zinc-blende GaSb (F-43m), (110) surface, 6.5 Å film
functional: DFT-PBEsol
⟨dNN⟩: 2.645 Å
distance between the top and bottom atomic planes of the slab: 4.849 Å
shortest interatomic distance: 2.638 Å

HfSnO₄ (I4₁/amd)
functional: MACE-MPA-0 (machine-learned potential)
highest Γ-point phonon frequency of the simulation cell: 819.6 cm⁻¹

HfNbAlC (P3̄m1), neutral aluminum monovacancy (V_Al), 32-atom cell, from the pure elements
functional: DFT-PBEsol
E_form: 3.2 eV

PtS₂ (P3̄m1), atomically thin sheet, 2 layers
functional: HSEsol
ionisation energy: 6.0 eV

Mg2ZnO3 (C2/m), (100) surface, 12.8 Å film
functional: MACE-MPA-0 (machine-learned potential)
specific surface energy: 0.7 J m-2

CrO₃ (Ama2), neutral oxygen monovacancy (V_O) (site 2 of 3), 32-atom cell
functional: r2SCAN+rVV10
total spin moment per cell: 2 μ_B

Sn₃Hf₃S₆Te₅Se (P31m)
functional: PBE+D3(BJ)
volumetric mass density: 6.435 g/cm^3
⟨dNN⟩: 2.673 Å
lattice parameter a: 6.575 Å
cell parameter along the c axis: 12.41 Å
mean bond length at the Se site for 3-fold coordination: 2.693 Å
mean bond length at the Te site for 3-fold coordination: 2.890 Å

SiGe3N4O2 (P1), neutral H interstitial, 30-atom cell
functional: DFT-PBEsol
greatest distance moved by any host atom: 0.210 Å

scheelite-type NaO₄I (I4₁/a), (001)-oriented surface, 5.7 Å film
functional: DFT-r2SCAN
ionisation energy: 8.6 eV

InGaAl₂O₆ (R3), neutral aluminum monovacancy (V_Al) (site 1 of 2), 40-atom cell, from the pure elements
functional: PET-OMat-S+D3(BJ) (machine-learned potential)
E_form: 12.2 eV

Mg3Cd, (111) film, about 8 Å thick, with Ag for the outermost Cd
functional: revPBE
remark: doubtful
D(E) averaged from about 0.2 eV below to about 0.2 eV above EF: 0.490 states/eV per atom

AlGa₃N₄ (Cm)
functional: DFT-PBEsol
average volume per atom: 11 A^3/atom

Ge₂BiSb₃Te₈ (Pm)
functional: DFT (LDA)
calculated VBM–CBM gap: 0.3 eV

Sc3Al2InN6 (Cm)
functional: DFT-r2SCAN
effective mass of electrons: 0.46 m₀

W₂MoS₃Se₃ (Cm), atomically thin sheet, 1 layer
functional: vdW-DF-cx
calculated VBM–CBM gap: 1.8 eV

Ta₃HfMn₂Sb₂ (Pm)
functional: vdW-DF
remark: doubtful: it includes the strain energy of another functional's geometry
formation energy referenced to the Pmm2 phases of Ta₃Mn₃Sb₂ and Ta₃Hf₃Sb₂: -41.93 meV/atom

CdZnTe₂ (P3m1), (112̄0)-oriented surface, 9.0 Å film
functional: SevenNet-l3i5 (machine-learned potential)
specific surface energy: 0.1 J m-2

MoSSe (P3̄m1)
functional: PBE+D3(BJ)
lattice parameter a: 3.211 Å
cell parameter along the c axis: 12.40 Å

SnGeS₂Se₂, atomically thin sheet
functional: rev-vdW-DF2
remark: doubtful
ionisation energy: 6.3 eV

Si₃Ge₂Sn (P3m1), (112̄0)-oriented surface, 6.0 Å film, hydrogen-capped
functional: HSE03
calculated VBM–CBM gap: 1.9 eV

Ag₄GeCS₆ (Cm)
functional: DFT (LDA)
effective mass of electrons: 0.48 m₀

NiAs₂, (001) surface slab, about 9 Å thick, with Fe for the outermost Ni
functional: DFT-PBEsol
work function Φ: 4.7 eV

HfZrNbN₃ (P3m1), (112̄0)-oriented surface, 4.8 Å film
functional: DFT-PBE
D(E) averaged from about 0.2 eV below to about 0.2 eV above EF: 0.497 states/eV per atom

ZnGeN₂ (R3̄m)
functional: DFT-r2SCAN
lattice parameter a: 2.957 Å
cell parameter along the c axis: 15.09 Å
volumetric mass density: 7.236 g/cm^3
⟨dNN⟩: 2.078 Å
shortest interatomic distance: 2.031 Å